harmonic transition-state theory on RPBE//rev-vdW-DF2 run on reaction Mo(CH2CHCH2)Cp(CO)2* → Mo(cyclo[CCHCHCHCH])(CH2CHCH2)(CO)2* + H* on Mo(111) finished: decadic logarithm of the forward rate coefficient in s⁻¹ at 200 °C = 7.2, decadic logarithm of the forward rate coefficient in s⁻¹ at 300 °C = 8.3, decadic logarithm of the forward rate coefficient in s⁻¹ at 400 °C = 9.0, log10 k_b (s⁻¹ per site, unit coverages) at 300 °C = 4.5